Calculated properties

Si [Fd$\bar{3}$m], interstitial tantalum atom at a 90° Shockley partial dislocation, Burgers vector 1/6⟨112⟩, line along ⟨110⟩, glide plane (111), core structure: glide set, with the double-period reconstruction, one defect per 15.4 Å of line | HSE06 on r2SCAN geometries (remark: not checked against measurements) | lowest-formation-energy charge state in the dislocation core, E$_{F}$ at midgap: 0.00 e | lowest-formation-energy charge state in the bulk crystal, E$_{F}$ at midgap: 0.00 e | (+1/0) transition level above the bulk valence band maximum for the defect at the dislocation core: 0.51 eV | (0/-1) transition level above the bulk valence band maximum for the defect at the dislocation core: 0.93 eV | (+2/+1) transition level above the bulk valence band maximum for the defect in bulk material: 0.38 eV | (+1/0) transition level above the bulk valence band maximum for the defect in bulk material: 0.55 eV